Simulation summary

| Crystal | Space group | Theory | Volume [Å³ per atom] |
|---|---|---|---|
| HfSeTe | P63mc, No. 186 | rev-vdW-DF2 | 28 |